Computed values

Compound & Space group & Method & Remark & Result \\
\hline
TiCdSi$_2$O$_7$ & C2 & DFT (r2SCAN) & doubtful: it includes the strain energy of another functional's geometry & E$_f$ -2.8 eV/atom \\
ScLuO3 & P21/m & DFT (r2SCAN) & - & CBM effective mass 1.23 m_0 \\